{"formula": "low-density non-crystalline InGaZnO₄ (mass density 5.53 g/cm³)", "case": "O atom (bonded to 2 Ga and 2 Zn at 1.91 to 2.16 Å), pristine, quenched model 4", "xc": "r2SCAN with semicore states", "remark": "such values missed their lab check; a learned potential made the glass", "¹⁷O NMR quadrupolar coupling parameter C_Q [MHz]": 3.70}